Computed values

Crystal	Space group	Method	Remark	Result
sodium metaaluminate (NaAlO2)	I-42d	DFT (r2SCAN)	-	ε_inf 2.52; min. optical phonon freq. 145 cm-1; highest zone-centre vibrational frequency including the LO shift 918 cm-1; Pekar factor 1/ε_∞ − 1/ε_0 0.242
YbAlSi	Cmcm	DFT (r2SCAN)	-	formation energy per atom -0.5 eV per atom
K2Ce(BO3)2	R-3m	DFT (r2SCAN)	-	minimum interband spacing to the next-higher band over near-edge electron states 0.17 eV; minimum splitting between the top two valence bands near the VBM 0.34 eV
Li2MgGeS4	Pmn2_1	DFT (r2SCAN)	-	ε_inf 4.08; lowest zone-center optical phonon frequency 73 cm-1; highest zone-centre vibrational frequency including the LO shift 452 cm-1; average frequency ω_avg of the polar lattice vibrations 277 cm-1
KAcPo2	P-3m1	DD-RSH-CAM with spin-orbit coupling	-	calculated band gap 1.8 eV
NaICl4	P4/mbm	hybrid DFT (HSE06)	-	calculated band gap 3.2 eV
BaZnIn3	I4mm	DFT-PBEsol	-	formation energy per atom -0.4 eV per atom
Li2(N3)Cl	C2/m	DFT (r2SCAN)	-	static dielectric constant ε_0 13
Sc2NS	R-3m	phonons alone in r²SCAN, at 300 K	-	r2SCAN electron mean free path at 300 K 6.0 nm
Hg2As3Br	C2/c	r²SCAN+rVV10	without LO-TO splitting	highest Γ-point phonon frequency 263 cm-1
CaMnPtGe2	P4/nmm	DFT (r2SCAN)	-	cell volume per atom 19 Å³/atom
aluminium oxybromide (AlOBr)	Pmmn	r²SCAN+D4	-	density 4.12 g/cm³; energy relative to competing phases 53 meV/atom
CaTh2S3	I4/mmm	r²SCAN+rVV10, for the best-conducting or the mean polarisation	-	E_pl of the lowest plasmon mode (best-conducting or average polarization) 2.56 eV
Yb4Sb2S	I-42d	DFT (r2SCAN)	-	density 8.56 g/cm³; energy relative to competing phases 111 meV/atom; atomization energy per atom 3.75 eV per atom
BaMg2Sb2	P-3m1	DFT (r2SCAN)	-	static dielectric constant ε_0 14
L12 Pt3Pb	Pm-3m	DFT (r2SCAN)	-	logarithmic average phonon frequency ω_log in r2SCAN 6.5 meV; λ_ep⟨(ħω)²⟩ 15 meV²